Compound, Symmetry, Case, Functional, Theoretical band gap Eg [eV]
Rh3Al4(0001) surface, R-3m, 6.7 Å thick layer, WC, 0.00